Computed values

With BEEF-vdW, we obtain for the vanadium tungsten molybdenum sulfide V2WMoS8 (space group P3m1) a DOS within ~0.4 eV of EF of 0.231 states/eV per atom, a spin polarization near the Fermi level of -37.21 % and a largest atomic spin magnetic moment of 0.840 Bohr magnetons. Calculations on Zr4Co7Ge6 (space group Im-3m) with HISS yield a DOS within ~0.4 eV of EF of 0.456 states/eV per atom. With r²SCAN+SOC, we obtain for Ta4AuC2As (space group P-6m2) a DOS within ~0.4 eV of EF of 0.338 states/eV per atom. With r2SCAN, we obtain for a neutral interstitial fluorine atom in Ga3Al3N5As (space group P3m1) (48-atom supercell) a DOS within ~0.4 eV of EF of 0.061 states/eV per atom. Calculations on a neutral vacancy on the yttrium sublattice in yttrium copper arsenide YCu2As2 (space group P-3m1) (30-atom supercell) with PBEsol yield a DOS within ~0.4 eV of EF of 0.515 states/eV per atom. Calculations on Hf2MoPt (space group P4/mmm) with r2SCAN yield a DOS within ~0.4 eV of EF of 0.621 states/eV per atom. Calculations on Nb9Pd26Au (space group I4/mmm) with r2SCAN yield a DOS within ~0.4 eV of EF of 0.483 states/eV per atom. Calculations on SrPd4Ag intermetallic (space group F-43m) with PBEsol yield a DOS within ~0.4 eV of EF of 0.606 states/eV per atom. Calculations on aluminum at the indium position in PdNi4In intermetallic (space group F-43m) (1-in-4 replacement) with MS-B86bl yield a DOS within ~0.4 eV of EF of 1.040 states/eV per atom. Calculations on the nickel gold arsenide NiAu3As8 (space group R-3) with BEEF-vdW yield a DOS within ~0.4 eV of EF of 0.423 states/eV per atom. Calculations on Rb2LaOsO6 (space group Fm-3m) with PBEsol yield a DOS within ~0.4 eV of EF of 0.437 states/eV per atom. Calculations on YbCo3 (space group R-3m) with r2SCAN (remark: 4f moments left out) yield a DOS within ~0.4 eV of EF of 0.786 states/eV per atom, a spin polarization near the Fermi level of -69.74 % and a largest atomic spin magnetic moment of 1.876 Bohr magnetons. Calculations on oP10-CrB4 with OFR2 yield a DOS within ~0.4 eV of EF of 0.121 states/eV per atom. With PBEsol, we obtain for neutral antisite strontium on the lanthanum sublattice in strontium lanthanum germanide SrLaGe4 (space group I-4m2) (30-atom supercell) a DOS within ~0.4 eV of EF of 0.380 states/eV per atom. With r2SCAN, we obtain for a neutral Al interstitial in Sr2Pd3AlSi4 (space group P-4m2) (30-atom cell) a DOS within ~0.4 eV of EF of 0.316 states/eV per atom. With PBEsol, we obtain for WPd12 intermetallic (space group Im-3) a DOS within ~0.4 eV of EF of 1.126 states/eV per atom, a polycrystalline shear modulus in the Voigt-Reuss-Hill approximation of 58.23 GPa, a Young's modulus (Voigt–Reuss–Hill average) of 158.7 GPa, an elastic stiffness c11 of 287.4 GPa, an elastic stiffness c12 of 145.3 GPa and an elastic stiffness c44 of 50.99 GPa. With HSE06, we obtain for CrRu3 (space group Imm2) a DOS within ~0.4 eV of EF of 0.772 states/eV per atom. With r2SCAN, we obtain for the rhodium zinc germanide Rh4ZnGe2 (space group P4/mmm) a DOS within ~0.4 eV of EF of 0.338 states/eV per atom. Calculations on the gold silver silicide Au5AgSi (space group P4/mmm) with AM05 yield a DOS within ~0.4 eV of EF of 0.304 states/eV per atom. Calculations on hafnium at the tantalum position in TiTa2W3 intermetallic (space group P4/mmm) (1-in-8 replacement) with HSE06 yield a DOS within ~0.4 eV of EF of 0.922 states/eV per atom. With SCAN+rVV10, we obtain for AgGaTe2 (space group Pmn21) a DOS within ~0.4 eV of EF of 0.114 states/eV per atom. With TM, we obtain for Ba2Pt2Ga2SnPbGe2 (space group C2) a DOS within ~0.4 eV of EF of 0.381 states/eV per atom. Calculations on a neutral vacancy on the cobalt sublattice in strontium rhodium cobalt silicide Sr2RhCoSi2 (space group P-4m2) (24-atom supercell) with r2SCAN yield a DOS within ~0.4 eV of EF of 0.595 states/eV per atom. With r²SCAN+SOC, we obtain for LaRh4Ge2 (space group P42/mnm) a DOS within ~0.4 eV of EF of 0.652 states/eV per atom. With AM05, we obtain for Au substituting for Cu (site 2 of 2) in YbCu2 (space group P63/mmc) (12.5% Au) (remark: doubtful: the average over energy may be far from the value at the Fermi level itself, and can even change the other way) a DOS within ~0.4 eV of EF of 0.473 states/eV per atom. Calculations on the yttrium scandium oxide YSc2O4 (space group Cmcm) with HSE12 yield a DOS within ~0.4 eV of EF of 0.104 states/eV per atom. With BEEF-vdW, we obtain for MoNi6Zn intermetallic (space group P4/mmm) a DOS within ~0.4 eV of EF of 0.779 states/eV per atom. Calculations on Mg6In8Ga intermetallic (space group R-3) with PBEsol yield a DOS within ~0.4 eV of EF of 0.411 states/eV per atom, a polycrystalline shear modulus in the Voigt-Reuss-Hill approximation of 9.83 GPa, a Young's modulus (Voigt–Reuss–Hill average) of 27.39 GPa, an elastic stiffness c11 of 52.60 GPa, an elastic stiffness c12 of 33.13 GPa and an elastic stiffness c13 of 38.76 GPa. With r2SCAN, we obtain for neutral antisite silver on the calcium sublattice in calcium silver silicide CaAg2Si2 (space group I4/mmm) (25-atom supercell) a DOS within ~0.4 eV of EF of 0.312 states/eV per atom. Calculations on the titanium tungsten nitride TiW3N4 (space group Imm2) with r²SCAN+SOC yield a DOS within ~0.4 eV of EF of 0.379 states/eV per atom. Calculations on Nb4SiC2 (space group Cmcm) with r²SCAN+SOC yield a DOS within ~0.4 eV of EF of 0.388 states/eV per atom. Calculations on Cd substituting for In in Pd3InSn2 (space group C2/m) (1 in 6) with OFR2 yield a DOS within ~0.4 eV of EF of 0.443 states/eV per atom.